DFT results

1. bare m-ZrO2(-111) surface, surface Zr atom (bonded to 6 O, and to S of the adsorbate; 1.1 Å below the adsorbate-free surface's top heavy atom) beside intact adsorbed EtSH, adsorbed at an areal density of 0.75/nm²: r2SCAN ΔSCF on r2SCAN+rVV10 geometries (remark: its lab check passed, but had no case like this; less sure for a transition metal in a compound) binding energy offset of the zirconium 3d5/2 photoemission peak from the substrate's own peak 0.09 eV, Zr 3d5/2 CLS in the initial-state approximation, relative to the substrate peak 0.13 eV, Zr 3d5/2 final-state shift vs. the substrate line -0.04 eV